First-principles data

the aqueous cleavage of the Si-N bond of Si(NH2)(OH)2-NHSiH3 (a cluster model of silicon nitride) by two HF (3 further explicit waters, etchant at 1 mol/L, its parts already together, associative path) was studied in LC-ωPBE-D3(BJ)/SMD//B3LYP-D4 (remark: this method missed its lab check; no saddle was found, so a constrained structure stands in for it), where its Gibbs free energy of TS3 (Si-N bond cleavage) relative to the separated reactants at 25 °C equals -20.9 kJ/mol. Within PBE0-D3(BJ)/SMD//B3LYP-D4, the aqueous cleavage of the Si-N bond of Si(NHSiH3)2(NH2)-NH2 (a cluster model of silicon nitride) by H2PO4⁻ (3 further explicit waters, etchant at 1 mol/L, associative path) (remark: this method missed its lab check) is found to have a Gibbs free energy of TS3 (Si-N bond cleavage) relative to the separated reactants at 25 °C of -6.0 kJ/mol and a relative Gibbs energy of the post-reaction complex (25 °C, separated reactants as zero) of -59.1 kJ/mol. Within DLPNO-CCSD(T)/CBS//B3LYP-D4 plus ωB97M-V/SMD solvation, HF-mediated Si–O bond scission in the SiO2 model cluster Si(OH)F2-OSiH3 in water (no added explicit waters, c(etchant) = 1 mol dm⁻³, via an associative pathway) (remark: this method missed its lab check; in ωB97M-V/SMD it lies below a neighboring minimum, so is no barrier from that side) is found to have a Gibbs free energy of TS3 (Si-O bond cleavage) relative to the separated reactants at 25 °C of 20.0 kJ/mol. Within r²SCAN-D4/SMD//B3LYP-D4, the aqueous cleavage of the Si-O bond of Si(OSiH3)(OH)2-OH (a cluster model of SiO2) by two HF (3 further explicit waters, etchant at 1 mol/L, its parts already together, associative path) (remark: this method missed its lab check) is found to have a Gibbs free energy of TS3 (Si-O bond cleavage and H transfer) relative to the separated reactants at 25 °C of 29.7 kJ/mol and a relative Gibbs energy of the post-reaction complex (25 °C, separated reactants as zero) of -6.0 kJ/mol.